Simulation summary

| Compound | Symmetry | System | Functional | Result |
|---|---|---|---|---|
| CdZnO2 | Pmn21 | Fe_{Zn} defect, 1 of 8 replaced | DFT-PBEsol | cell length a 3.372 angstrom; lattice constant b 6.095 angstrom; c lattice constant 5.340 angstrom; avg. dopant–NN distance (4 neighbors) 1.904 angstrom; relative variation of the volume per atom 0.429 % |
| HfTi2MoN4 | P3m1 | vanadium on the hafnium site, 1 of 4 replaced | DFT-PBE | cell length a 2.948 angstrom; c lattice constant 10.70 angstrom; avg. dopant–NN distance (6 neighbors) 2.185 angstrom; relative variation of the volume per atom -1.768 % |
| TaNbSb2 | Imm2 | - | DFT-PBEsol | cell length a 3.687 angstrom; lattice constant b 3.711 angstrom; c lattice constant 12.10 angstrom |
| TiSnF8 | Cmmm | - | PBE+D3(BJ) | cell length a 5.691 angstrom; lattice constant b 8.124 angstrom; c lattice constant 5.705 angstrom; D_calc 4.012 g/cm³; average nearest-neighbor distance 1.892 angstrom; average spacing between neighboring layers 4.062 angstrom |